Computed values

According to RPBE//r²SCAN+rVV10, an inhibitor layer of chlorotrimethylsilane (bound by SiMe3Cl → SiC3H8Cl* + ½ H2) on clean Ru(0001) (1.57 nm² cell) (remark: r2SCAN+rVV10 missed its lab check on layers' densities and losses; a denser layer of further products may form; a molecule has in effect broken; another form might fill its gaps) has a saturation coverage θ_sat (filled until no sites remain or further molecules gain over 0.7 eV less than the first) of 1.9 molecules per nm².
According to optB88-vdW//r²SCAN+rVV10, an inhibitor layer of hexanethiol (bound by HexSH → C6H13* + S* + ½ H2) on clean Mo(110) (1.54 nm² cell) (remark: r2SCAN+rVV10 missed its lab check on layers' densities and losses; the first product reacted further; this form may be reached only by further steps) has a saturation coverage θ_sat (filled until no sites remain or further molecules gain over 1.6 eV less than the first) of 3.3 molecules per nm².